First-principles data

BaAu<sub>2</sub>P<sub>2</sub> (I4/mmm) was studied in PET-OMAD-S (machine-learned potential), where its formation energy from the elements equals -0.5 eV atom⁻¹.
Within HSE06, Ca<sub>2</sub>MgN<sub>6</sub>C<sub>6</sub>O<sub>6</sub> (R-3) is found to have a cell volume per atom of 10 Å^3/atom.
Within PBEsol, Nb<sub>5</sub>Pd (Cmmm) (+1% biaxial strain in the (010) plane) (remark: without LO-TO splitting) is found to have a highest Γ-point phonon frequency of 232 1/cm.
ZrTiMo (I4mm) was studied in MACE-MPA-0 (machine-learned potential), where its min. optical phonon freq. at Γ (imag. as negative) equals 119.3 1/cm.
PbTi<sub>2</sub>O<sub>5</sub> (Pmmn) (at 1.5 GPa) was studied in PBEsol, where its static k value equals 26.
GaVO<sub>4</sub> (I-4) was studied in BLYP (remark: doubtful), where its hole conductivity effective mass (directional harmonic mean) equals 5.284 m0.
Within PBEsol, MgTiGa<sub>2</sub> (P4/mmm) (-0.8% uniaxial strain along [001]) (remark: without LO-TO splitting) is found to have a highest Γ-point phonon frequency of 325 1/cm.
BeGeSb<sub>2</sub> (I-42d) was studied in r²SCAN (remark: doubtful: the gap is so narrow that the bands may be inverted), where its effective mass of electrons equals 0.27 m0.
In<sub>2</sub>Al<sub>3</sub>GaP<sub>4</sub>Sb<sub>2</sub> (Cm) was studied in PET-OMat-S (machine-learned potential), where its polycrystalline shear modulus in the Voigt-Reuss-Hill approximation equals 30.59 GPa, its modulus of elasticity (Hill average) equals 77.94 GPa, its max. Γ phonon freq. (computed cell) equals 400.1 1/cm, its InGa<sub>2</sub>P<sub>2</sub>Sb–InAl<sub>2</sub>P<sub>2</sub>Sb mixing energy (Cm endmembers as reference) equals 0.566 meV/atom, its Voigt-Reuss-Hill Poisson ratio ν<sub>VRH</sub> equals 0.274 and its theoretical Vickers hardness (H<sub>v</sub>, empirical model) equals 4.619 GPa.
Within HSE06, KNaIn<sub>2</sub>I<sub>4</sub> (P2/m) is found to have a theoretical energy band gap of 3.0 eV.
Bi4TeSO12 (C222) was studied in PBEsol+D3 (remark: doubtful), where its hole conductivity effective mass (directional harmonic mean) equals 1.698 m0.
Zn<sub>4</sub>SSe<sub>2</sub>Te (Pmm2) (+3.6% shear strain between [100] and [010]) was studied in r²SCAN (remark: without LO-TO splitting), where its highest Γ-point phonon frequency equals 288 1/cm.